Simulation summary

Ti2CrIr2PdAl2 (P-4m2); r2SCAN meta-GGA; bulk modulus B: 197 GPa
Eu2 Ge2 Se5 (#14); r²SCAN+rVV10; net spin moment: 0.00 μB/atom
palladium telluride PdTe5 (#10); r²SCAN+rVV10; average Pd Bader charge: -0.15 e; average Te Bader charge: 0.03 e
BaPdIn3 (Cmcm); r2SCAN meta-GGA; Pd–In nearest-neighbor distance: 2.69 Å; Ba–In nearest-neighbor distance: 3.55 Å